Calculated properties

formula & symmetry & system & method & remark & electron work function [eV] \\
\hline
Al$_2$GaHf$_3$NiPd$_2$ & - & thin (010)-oriented layer, about 12 Å thick ({10-10} on the underlying hexagonal axes) & GGA-PBEsol & - & 4.14 \\
Mo$_4$TaW$_4$ (100) surface & #139 & 9.5 Å film & HSE12s & - & 4.14 \\
Ni$_3$Pt$_4$Ta$_2$ & - & thin (001)-oriented layer, about 8 Å thick (on the ordered crystal's own axes), with Pd for the outermost Ni & GGA-PBEsol & - & 4.81 \\
CoCuPt (110) surface & #99 & 3.8 Å film & HSE06 hybrid DFT & doubtful & 4.94 \\
Ru2PtNiAl4 & R-3m & (11-20) surface, 6.3 Å film & r2SCAN meta-GGA & - & 4.92 \\
CrZrTaC3 & Imm2 & (010) surface, 8.9 Å film & HSE06 hybrid DFT & - & 4.09 \\
BiHf$_2$SbTi$_2$ (100) surface & #107 & 4.0 Å film & r2SCAN+SOC & - & 3.65 \\
Cu$_5$Sc$_4$Zr (101) surface & #123 & 12.6 Å film & HSE06 hybrid DFT & - & 3.53 \\
Co2Pd2Ni5 & - & (100) film, about 10 Å thick (on the ordered crystal's own axes), with Mn for the outermost Co & HSE06 hybrid DFT & - & 3.67 \\
Sc2TiAs3 & I4/mmm & (110) surface, 8.0 Å film & GGA-PBEsol & - & 3.99 \\
IrGeSe & - & (001) film, about 14 Å thick (on the ordered crystal's own axes), with S for the outermost Se & N12 & - & 4.45 \\
Sc3GeS2 & Immm & (001) surface, 22.3 Å film & r2SCAN+SOC & - & 2.62 \\
Se$_2$V & - & neutral vanadium antisite on the Se site in a sheet, 36-atom cell & DFT-LDA & doubtful & 5.45 \\
MoV$_6$ (100) surface & #12 & 17.8 Å film & GGA-PBEsol & - & 4.05 \\
ordered Ba$_{0.5}$Ca$_{0.5}$ (101) surface & #129 & 8.3 Å film & WC & - & 2.57 \\
C$_2$GeHf$_4$P (11-20) surface & #187 & 8.3 Å film & HSE06 hybrid DFT & - & 3.53 \\
Ag$_2$Pd$_5$Zr (100) surface & #139 & 4.0 Å film & HSE12 & - & 4.52 \\
AlTaY (100) surface & #129 & 4.1 Å film & optB86b-vdW & - & 3.60 \\
Ta2AlO6 & P42/mnm & (100) surface, 7.0 Å film & r2SCAN meta-GGA & - & 4.03 \\
NiPS (100) surface & #14 & 11.0 Å film & HISS & - & 5.42 \\
RhPd2Cu5 & I4/mmm & (100) surface, 9.5 Å film & MS-PBEl & - & 4.76 \\
CoFeNi$_2$ (11-20) surface & #164 & 4.9 Å film & GGA-PBEsol & - & 4.47 \\
Ir$_6$Ti$_5$Zn (001) surface & #71 & 6.2 Å film & r2SCAN+D3(BJ)-ATM & - & 4.76 \\
ErSiTi (001) surface & #129 & 7.5 Å film & r2SCAN meta-GGA & doubtful: the cell isn't fully relaxed & 2.77 \\
NbS$_2$ & #160 & 2D slab, 4 layers & HISS & - & 5.52 \\
IrRhTi$_2$ (001) surface & #63 & 6.4 Å film & r2SCAN meta-GGA & - & 4.45 \\
CoSiY (100) surface & #129 & 9.8 Å film & GGA-PBEsol & - & 3.45 \\
N$_2$SbU$_2$ (11-20) surface & #164 & 7.6 Å film & HSE06 hybrid DFT & - & 3.66 \\
Pd$_4$Sn (100) surface & #43 & 4.8 Å film & GGA-PBEsol & doubtful: the cells may differ in a second way, such as a distortion that only some of them made, so their differences needn't come from the stated change & 5.07 \\
BaFeP (101) surface & #129 & 10.6 Å film & BEEF-vdW & - & 3.27 \\
Mo$_4$NbW (100) surface & #35 & 6.3 Å film & r2SCAN+SOC & - & 3.87 \\
TiV2C2 & - & (11-20) film, about 7 Å thick (on the ordered crystal's own axes), with Zr for the outermost Ti & r2SCAN meta-GGA & doubtful & 3.33 \\